DFT results

Mg4PdSn in I422
functional: PBEsol
softest optical mode frequency at q = 0 (negative if unstable): 77.90 1/cm